Simulation summary

According to r2SCAN + Boltzmann transport with a constant mean free path, NaSn₅ (P-42₁m) (relaxed using the r2SCAN functional) (remark: not checked against measurements) has a transverse orbital magnetoresistance Δρ/ρ (averaged over three axes, with field times mean free path at 100 T nm) of 3.4 %, a transverse orbital magnetoresistance Δρ/ρ (averaged over three axes, with field times mean free path at 1000 T nm) of 140 %, a longitudinal orbital magnetoresistance Δρ/ρ (averaged over three axes, with field times mean free path at 100 T nm) of 0.97 % and a longitudinal orbital magnetoresistance Δρ/ρ (averaged over three axes, with field times mean free path at 1000 T nm) of 13 %.
According to ωB97M-V//ωB97X-D3(BJ), gaseous MeCp (name: methylcyclopentadienyl radical) (remark: not checked against measurements) has a vertical electron affinity of 1.40 eV and an anion vertical detachment energy of 1.82 eV.